DFT results

crystal & symmetry & case & method & remark & result \\
\hline
indium gallium magnesium oxide InGaMgO$_{4}$ & R3m, #160 & under biaxial strain of +0.8% in the (0001) plane & DFT-PBEsol & - & strain energy per atom 1.166 meV per atom; average in-plane stress (tensile positive) 2.155 GPa \\
Cd$_{2}$Zn$_{4}$STe$_{2}$Se$_{3}$ & Cm, #8 & under biaxial strain of -3% in the (001) plane & PET-MAD-S 1.6 (machine-learned potential) & - & volume per atom 25.0 Å³/atom \\
zinc indium gallium germanide Zn$_{2}$In$_{2}$GaGe & P$\bar{1}$, #2 & P$\bar{1}$-ordered, unlike-pair fraction 67% & DFT (LDA) & doubtful: it includes the strain energy of another functional's geometry & energy relative to the ordered P1 structure 4.057 meV per atom \\
intermetallic Mg$_{4}$Pt$_{2}$PdAu & R$\bar{3}$m, #166 & - & DFT-PBEsol & - & ΔH$_{f}$ -0.72 eV per atom \\
Ti2TaMoRh2 & P4mm & - & HSE12s & - & density of states within about 0.2 eV of the Fermi energy 0.676 states/eV per atom \\
Hf$_{2}$SiGe$_{3}$ & C2, #5 & - & DFT (LDA) & - & density of states within about 0.2 eV of the Fermi energy 0.326 states/eV per atom \\
intermetallic CoPt$_{7}$ & Fm$\bar{3}$m, #225 & under biaxial strain of +2% in the (001) plane, other dimensions fixed & DFT (LDA) & - & near-E$_{F}$ spin polarization -33.07 %; maximum spin magnetic moment on a single atom 2.086 Bohr magnetons; E$_{MAE}$ (easy axis > 0) -0.013 meV per atom; MAE per unit volume (positive for easy-axis anisotropy) -0.138 MJ/m³; atomic orbital magnetic moment (most magnetic element) 0.018 Bohr magnetons; strain energy per atom 21.80 meV per atom \\
barium calcium palladium silicide BaCaPd$_{2}$Si$_{2}$ & P4mm, #99 & - & OFR2 & - & ΔH$_{f}$ -0.64 eV per atom \\